* CH3C(O)OOH + SiF3(CH2SiH3) → CH3COOH + SiF3(OCH2SiH3) (in water), undissociated species, c = 1 mol/L, pure H2O as implicit solvent only: DLPNO-CCSD(T)/CBS//B3LYP-D4 plus ωB97M-V/SMD solvation (remark: checked against only a few measurements) free-energy change ΔG from reactants to products at 25 °C -301.3 kJ/mol
* Re (P6_3/mmc), under uniaxial tension along [0001], all other stress components relaxed: DFT-PBEsol (remark: the same calculation in r2SCAN missed its lab check; in r2SCAN the structure is unstable, or nearly so, even before it's strained; earlier instabilities weren't tested) ideal tensile strength (first maximum of the true stress) 58.9 GPa
* tetragonal SrTiO3, vanadium-for-Ti substitution, q = 0, S = 1/2, approximately C1 symmetry: r2SCAN on HSE06 geometries (remark: some of the distortion may be the host's own) total spin population on the O atoms 0.01 electrons, total spin population on the Sr atoms 0.01 electrons, total spin population on the Ti atoms 0.10 electrons, total spin population on the V atoms 0.88 electrons
* SiH3SiHSiH3* on Si-terminated CoSi2(111) precovered by CO* at 3.6 nm⁻², lateral cell area: 1.12 nm²: rev-vdW-DF2 (remark: this method missed its lab check on clean surfaces; an adsorbed state may be short-lived; a bond is so stretched that an adsorbate may be little more than its pieces) adsorption energy relative to that on the clean surface (positive = destabilized) 0.70 eV
* Si–Br bond cleavage by F⁻ in Si(SiH3)3–Br (a cluster model of halogen-etched silicon) in aqueous solution, A-type (associative) path, +1 explicit H2O, 1 M etchant: PBE0-D3(BJ)/SMD//B3LYP-D4 (remark: this method missed its lab check; with so few waters the separated reactants lie too high, so the etchant seems too reactive) relative Gibbs energy of the pre-reactive complex (25 °C, separated reactants as zero) 28.8 kJ/mol, ΔG_IM relative to the sum of the isolated reactants (adduct intermediate, T = 25 °C) -65.5 kJ/mol, ΔG of the product complex vs. separated reactants (25 °C) -71.0 kJ/mol
* a bilayer of HfSSe (S-Hf-Se from the bottom) on GaSe sliding from AbbA BaC to AbbA CbA stacking, sites lettered from the bottom, anions in capitals, strained to a common lattice: DFT (LDA) (remark: not checked against measurements; the LDA lacks long-range dispersion) interlayer binding energy (in AbbA CbA stacking) 10.58 meV/Å²
* gas-phase formation of Ru(NH2)2Cl2 and HCl from Ru(NH2)Cl3 and NH3 by protonolysis: CCSD(T)//ωB97X-D3(BJ) (remark: the same calculation in ωB97M-V missed its lab check on activation energies; the saddle lies below the separated products; its basis overbinds saddles with such heavy atoms, so the barrier is probably too low) activation enthalpy ΔH‡ at 298 K for the singlet pathway from isolated reactants 1.9 kJ/mol
* gas-phase dissociation Pt(C2Me2)(CO)2⁺ → Pt(CO)2 + MeC≡CMe⁺, C2Me2: 2-butyne: ωB97M-V//ωB97X-D3(BJ) (remark: not checked against measurements) energy of dissociation at 0 K 2.47 eV
* α-Al2O3 (R-3c), vacancy on the O sublattice adjacent to a Hf-for-Al substitution (V_O–Hf_Al), charge -2, spin 1/2, about C1 symmetry, nucleus: Al with 5 O at 1.85 to 2.13 Å, 2.59 Å from the atom with the most spin: PBEsol on HSE06 geometries (remark: the isotropic part lacks core polarization) isotropic hyperfine parameter a for ²⁷Al 71.6 MHz, ²⁷Al anisotropic hyperfine constant b (A∥ = a + 2b) 5.87 MHz
* Sb_Ru substitutional defect in amorphous Ru46W28N26, avg. over sites: DFT (r2SCAN) (remark: not checked against measurements; a learned potential made the glass; only 2 sites gave a value) E_sub with μ_Sb and μ_Ru set to the bulk elements 0.15 eV
* aluminum nitride (AlN), interstitial H atom adjacent to a Ti-for-Al substitution (H_i–Ti_Al), q = -1, point group Cs: PBEsol at r2SCAN's lattice H–Ti bond length at the defect 1.732 Å
* OH-terminated m-ZrO2(-111) (4.5 bridging OH nm⁻²), surface Zr atom (bonded to 6 O, and to N of the adsorbate; 1.5 Å below the adsorbate-free surface's top heavy atom) beside intact adsorbed HNMe2, adsorbed at an areal density of 0.75/nm²: r2SCAN on r2SCAN+rVV10 geometries Bader charge on Zr in the ground state 2.64 e, atoms-in-molecules (AIM) charge on Zr with the core vacancy present and its charge counted 2.69 e